First-principles data

crystal; space group; method; ρ_calc [g/cm3]; energy above the lowest-energy combination of other phases [meV per atom]; cohesive energy per atom [eV/atom]
benitoite-type TiBaGe3O9; -; r2SCAN+rVV10; 4.46; 34; 5.65
tetragonal Na2KBP2; I4/mmm, no. 139; DFT (r2SCAN); 1.70; 22; 3.14